compound, space group, method, result, experiment
BaGaPd2, P63/mmc, r²SCAN, electric field gradient Vzz at Ba -16.5 ×10²¹ V/m²; ηQ(Ba) 0.00; Ba quadrupolar coupling constant CQ (absolute value) 94.3 MHz; highest Ba NQR frequency 47.1 MHz; electric field gradient Vzz at Pd 8.84 ×10²¹ V/m²; ηQ(Pd) 0.00, -
Ag2GaSbTe4, Fmm2, r²SCAN+rVV10, bulk modulus K 35 GPa, -
Au3GeNa, Pa-3, r²SCAN, average net Bader charge per Na atom 0.84 e; average net Bader charge per Au atom -0.42 e; average net Bader charge per Ge atom 0.41 e, -
CoPd7, I4/mmm, r²SCAN, absorptive part of the interband relative permittivity at 3 eV 10; absorptive part of the interband relative permittivity at 5 eV 5.1, -
inverse weberite MnFeF5·2H2O, -, r²SCAN+U, magnetization M 0.0 Bohr magnetons per atom, "saturation moment per atom = 0.192 μB (powder, spontaneous moment, low temperature, magnetization)"
Ga2Pd2Pt, Cmc21, r²SCAN, cell volume per atom 15 Å3/atom, -
CdGe2Tb2, P4/mbm, r²SCAN, cell volume per atom 22 Å3/atom, -
Sr2ScAu3Sn4, P-4m2, r²SCAN, electron occupation of the 3d subshell per scandium atom 1.8; centre of gravity of the occupied Sc 3d states with respect to the Fermi energy -1.46 eV; electron occupation of the 5d subshell per gold atom 9.7; centre of gravity of the occupied Au 5d states with respect to the Fermi energy -4.85 eV; electron occupation of the 5s subshell per tin atom 1.6; centre of gravity of the occupied Sn 5s states with respect to the Fermi energy -7.29 eV, -
Cu2GdLuO2S2, P4mm, r²SCAN, effective mass of conduction electrons within the a–b plane 0.29 m_e; electron effective mass along the c axis 0.57 m_e, -
Li4O10V5, P1, r²SCAN+U, average QTAIM atomic volume of Li 2.9 Å^3; average QTAIM atomic volume of V 7.6 Å^3; average QTAIM atomic volume of O 12.9 Å^3, -
Y3Pd3In2Sn, Amm2, r²SCAN, ΔHf -0.9 eV/atom, -
LaPd9Zr2, P4/mmm, r²SCAN, ρ × λ (worst axis) 49.2 ×10⁻¹⁶ Ω m², -